{"compound": "orthorhombic Ca4AuSnN2", "space_group": "Amm2", "method": "PET-MAD-S 1.6 (machine-learned potential)", "remark": "without LO-TO splitting", "highest optical phonon frequency at Γ [1/cm]": 469}
{"compound": "tetragonal Cu2PdGeSe4", "space_group": "I-42m", "system": "phosphorus incorporated on the selenium sublattice (PSe), 1 of 16 replaced", "method": "HSE06", "remark": "doubtful: the cells may differ in a second way, such as a distortion that only some of them made, so their differences needn't come from the stated change", "DOS within ~0.4 eV of E_F [states/eV per atom]": 0.238}
{"compound": "rhombohedral Y2Fe3Al", "space_group": "R-3m", "system": "hafnium incorporated on the yttrium sublattice (HfY), 1 of 8 replaced", "method": "PBEsol", "cell length a [angstrom]": 5.104, "lattice parameter c [angstrom]": 12.53, "average distance from the dopant site to its 16 nearest neighbors [angstrom]": 2.983, "relative change in volume per atom [%]": -1.644}
{"compound": "monoclinic Cs2TeO2F4(010) surface", "space_group": "C2/m", "system": "6.3 Å slab", "method": "HSE06", "conduction band minimum below the vacuum level [eV]": 1.60}
{"compound": "Ta4NiP", "space_group": "P4/mcc", "method": "HSE06", "calculated E_gap [eV]": 0.00}
{"compound": "Mg2SeI2", "space_group": "P-3m1", "system": "sheet, 1 layer", "method": "r2SCAN", "conduction band minimum below the vacuum level [eV]": 3.20}
{"compound": "Ca2Pd2In3", "system": "(110)-oriented film, with a thickness of about 8 Å, orientation given in the ordered crystal's own axes", "method": "LDA", "calculated E_gap [eV]": 0.00}
{"compound": "hexagonal SrZnSi(11-20) surface", "space_group": "P63/mmc", "system": "8.5 Å slab", "method": "HSE06", "remark": "doubtful: it includes the strain energy of another functional's geometry", "surface energy σ [J m⁻²]": 0.97}
{"compound": "Ba2SnTiO6", "space_group": "Fm-3m", "system": "neutral Sn-on-Ti antisite, 40-atom cell", "method": "HSE03", "calculated largest energy gap near the Fermi level [eV]": 3.784, "calculated energy gap between occupied and unoccupied states [eV]": 3.784}
{"compound": "monoclinic In3Ga2Te5", "space_group": "C2/m", "method": "EV93", "calculated E_gap [eV]": 0.00}
{"compound": "WPd4", "space_group": "R-3m", "system": "(10-11) surface, 4.8 Å film", "method": "HSE06", "calculated E_gap [eV]": 0.00}
{"compound": "monoclinic CaLaAgSe3(001) surface", "space_group": "P21/m", "system": "17.9 Å slab", "method": "PBEsol", "ionization potential [eV]": 4.94}
{"compound": "In6AlP7", "space_group": "R3m", "system": "Zn substituting for In (site 4 of 6), 5.56% Zn", "method": "HSE06", "calculated largest energy gap near the Fermi level [eV]": 1.557, "calculated energy gap between occupied and unoccupied states [eV]": 0.000}
{"compound": "trigonal Sr3Cu2Fe2As4", "space_group": "P-3m1", "system": "neutral vacancy on the strontium sublattice (VSr) (next to 6 As, 3 Cu and 3 Fe), periodic cell with 33 atoms", "method": "PBEsol", "DOS within ~0.4 eV of E_F [states/eV per atom]": 0.561, "electron spin polarization in an energy window around E_F [%]": -36.12, "net spin magnetic moment per cell [μ_B]": 11.9, "largest local magnetic moment (spin contribution) [μ_B]": 2.019}
{"compound": "aluminum (Al)", "system": "(001)-oriented film, thickness ~12 Å, Ni replacing the outermost Al atoms", "method": "PBEsol", "work function [eV]": 4.53}
{"compound": "rhombohedral Ti6Al7", "space_group": "R-3m", "system": "neutral vacancy on the aluminum sublattice (VAl) (6-fold site), 52-atom simulation cell, Ti-rich chemical potentials", "method": "HSE06", "remark": "doubtful: it includes the strain energy of another functional's geometry", "formation energy E_f [eV]": 1.25}
{"compound": "BaSr4Ca8", "space_group": "C2/m", "method": "r2SCAN", "formation energy from the elements [eV atom⁻¹]": 0.02}
{"compound": "orthorhombic HfZr2N", "space_group": "Cmc21", "method": "MACE-MPA-0 (machine-learned potential)", "bulk modulus B [GPa]": 138}
{"compound": "As3PTe6", "space_group": "Cm", "method": "r2SCAN+D3(BJ)", "calculated E_gap [eV]": 0.23}
{"compound": "Ba4Ta2O9", "space_group": "P63/m", "system": "Bi substituting for Ba (site 3 of 3), 1 in 8", "method": "SCAN", "net spin magnetic moment per cell [μ_B]": 1, "largest local magnetic moment (spin contribution) [μ_B]": 0.401}
{"compound": "triclinic Au4InSi", "space_group": "P-1", "method": "r2SCAN", "remark": "doubtful: it includes the strain energy of another functional's geometry", "formation energy from the elements [eV atom⁻¹]": -0.04}
{"compound": "rhombohedral LuCd8S9", "space_group": "R3m", "system": "distant dopant pair", "method": "r2SCAN+D4", "remark": "doubtful", "pairwise interaction energy ΔE_int (positive = repulsive) [eV]": 0.310}
{"compound": "PdCo2NiGe2", "space_group": "P3m1", "system": "(11-20) surface, 4.0 Å film", "method": "HISS", "remark": "doubtful: it includes the strain energy of another functional's geometry", "surface energy σ [J m⁻²]": 0.92}
{"compound": "Cu2Al", "system": "(001)-oriented film, thickness ~11 Å, Sn replacing the outermost Al atoms", "method": "PBEsol", "work function [eV]": 4.45}